## PdRh2Ti3 [P4/mmm]
r²SCAN results
density of states within about 0.2 eV of the Fermi level: 0.812 states/eV per atom
spin polarisation near the Fermi level: 22.35 %
largest spin moment on one atom: 0.735 μB
Drude plasma energy (mean over directions): 3.999 eV
Drude plasma energy (in the basal plane): 4.310 eV
Drude plasma energy (along c): 3.290 eV

## Ru2PtNi [Cmmm]
HSE03 results
density of states within about 0.2 eV of the Fermi level: 0.963 states/eV per atom
mean Fermi velocity: 5.132 10⁵ m/s
shear modulus (Hill average): 150.3 GPa
Young's modulus (Hill average): 386.0 GPa
Poisson's ratio (Hill average): 0.284
longitudinal speed of sound in a polycrystal: 5.889 km/s

## AgHfPdSn [F-43m], cell parameters taken from HfPdAgAl
PBEsol+SOC results
density of states within about 0.2 eV of the Fermi level: 0.329 states/eV per atom
mean Fermi velocity: 6.957 10⁵ m/s

## Pt2SrZr [P4/mmm]
r²SCAN results
density of states within about 0.2 eV of the Fermi level: 0.573 states/eV per atom

## AgPdSc [Cmcm], under +1.5% shear between [010] and [100]
HSE12s results
density of states within about 0.2 eV of the Fermi level: 0.359 states/eV per atom
energy relative to the unstrained cell: 0.633 meV/atom
shear stress: 0.787 GPa

## Cu2In2Sb [P-3m1]
WC results
density of states within about 0.2 eV of the Fermi level: 0.422 states/eV per atom

## Mo6PtIr [Pm-3]
vdW-DF-C09 results
density of states within about 0.2 eV of the Fermi level: 1.205 states/eV per atom

## Pt2SrZn3 [P6/mmm], under +1.12% shear between [11-20] and [1-100]
LDA results
density of states within about 0.2 eV of the Fermi level: 0.351 states/eV per atom

## MoCd4 [Im-3m]
optB86b-vdW+SOC results
density of states within about 0.2 eV of the Fermi level: 0.783 states/eV per atom
largest spin moment on one atom: 1.705 μB
largest orbital moment on one atom, in size: 0.017 μB

## YNi2P2 [P-3m1]
r2SCAN+rVV10 results
density of states within about 0.2 eV of the Fermi level: 0.678 states/eV per atom

## CdIrSr2 [Cm], biaxial ε_∥ = +1.5%, (001) plane
PBEsol results
density of states within about 0.2 eV of the Fermi level: 0.699 states/eV per atom
mean Fermi velocity: 3.911 10⁵ m/s
energy relative to the unstrained cell: 4.991 meV/atom
mean in-plane stress, positive in tension: 1.516 GPa

## Co2NbRh [P4/mmm]
LDA results
density of states within about 0.2 eV of the Fermi level: 0.928 states/eV per atom
mean Fermi velocity: 3.032 10⁵ m/s
Drude plasma energy (mean over directions): 4.831 eV
Drude plasma energy (in the basal plane): 4.754 eV
Drude plasma energy (along c): 4.981 eV
resistivity times mean free path, ρλ (mean over directions): 8.792 10⁻¹⁶ Ω m²

## SSe2Te2Zn5 [I4mm]
SCAN results
density of states within about 0.2 eV of the Fermi level: 0.151 states/eV per atom

## AgIr7 [P4/mmm], (110) in-plane biaxial strain of -1.5%, no out-of-plane cell relaxation
WC results
density of states within about 0.2 eV of the Fermi level: 0.837 states/eV per atom

## Zr2InN [P63/mmc], +1.5% biaxial strain in the (0001) plane
WC results
density of states within about 0.2 eV of the Fermi level: 0.444 states/eV per atom

## CuGeZn2 [Pmm2]
PBEsol results
density of states within about 0.2 eV of the Fermi level: 0.301 states/eV per atom
mean Fermi velocity: 9.218 10⁵ m/s
Drude plasma energy (mean over directions): 8.014 eV
resistivity times mean free path, ρλ (mean over directions): 8.494 10⁻¹⁶ Ω m²

## Co2NNiZn [P4/mmm]
HSE06 results
density of states within about 0.2 eV of the Fermi level: 0.149 states/eV per atom
spin polarisation near the Fermi level: -32.47 %
shear modulus (Hill average): 72.07 GPa
Young's modulus (Hill average): 189.1 GPa
elastic constant C11: 319.2 GPa
elastic constant C12: 77.35 GPa

## TaMo8 [I4/mmm], at 4.5 GPa
HSE06 results
density of states within about 0.2 eV of the Fermi level: 0.391 states/eV per atom

## Mo4C3 [R3m]
HSE06 results
density of states within about 0.2 eV of the Fermi level: 0.379 states/eV per atom

## CaCuSr2 [P4mm]
PBEsol results
remark: doubtful
density of states within about 0.2 eV of the Fermi level: 0.964 states/eV per atom
mean Fermi velocity: 2.987 10⁵ m/s

## MoSi4TaV2 [Pmm2]
HSE06 results
density of states within about 0.2 eV of the Fermi level: 0.401 states/eV per atom

## IrMgSc2 [Fm-3m]
optB88-vdW results
density of states within about 0.2 eV of the Fermi level: 0.758 states/eV per atom
mean Fermi velocity: 3.256 10⁵ m/s

## AlGeInTe3 [P3m1]
r²SCAN results
density of states within about 0.2 eV of the Fermi level: 0.193 states/eV per atom
Drude plasma energy (along c): 2.376 eV
resistivity times mean free path, ρλ (mean over directions): 63.44 10⁻¹⁶ Ω m²
resistivity times mean free path, ρλ (in the basal plane): 65.44 10⁻¹⁶ Ω m²
resistivity times mean free path, ρλ (along c): 59.79 10⁻¹⁶ Ω m²

## MgPd4Y [F-43m]
PBEsol+SOC results
density of states within about 0.2 eV of the Fermi level: 0.426 states/eV per atom

## BaCaNi2Si2 [P4mm]
rev-vdW-DF2 results
density of states within about 0.2 eV of the Fermi level: 0.754 states/eV per atom

## Ge2NbTaTi2 [P-4m2]
PBEsol results
density of states within about 0.2 eV of the Fermi level: 0.586 states/eV per atom
Drude plasma energy (mean over directions): 3.899 eV
Drude plasma energy (in the basal plane): 4.339 eV
Drude plasma energy (along c): 2.821 eV
resistivity times mean free path, ρλ (mean over directions): 14.99 10⁻¹⁶ Ω m²
resistivity times mean free path, ρλ (in the basal plane): 13.05 10⁻¹⁶ Ω m²

## AgAl3 [C2/c]
HSE06 results
density of states within about 0.2 eV of the Fermi level: 0.284 states/eV per atom

## HfNi2Si2 [I4/mmm], at a pressure of 5 GPa
r2SCAN+rVV10 results
density of states within about 0.2 eV of the Fermi level: 0.494 states/eV per atom

## B2NRh2Sr [I4/mmm]
MS2 results
density of states within about 0.2 eV of the Fermi level: 0.247 states/eV per atom

## Ag2Cu2In2TiZr [P-4m2]
AM05 results
density of states within about 0.2 eV of the Fermi level: 0.466 states/eV per atom

## GeTi2 [I4/mcm]
rev-vdW-DF2 results
density of states within about 0.2 eV of the Fermi level: 0.545 states/eV per atom

## LaOs2Si2 [I4/mmm]
HISS results
density of states within about 0.2 eV of the Fermi level: 0.309 states/eV per atom